Computed values

With MACE-MPA-0 (machine-learned potential), we obtain for Sc3S4 in I-43d a cell volume per atom of 17.9 A^3/atom.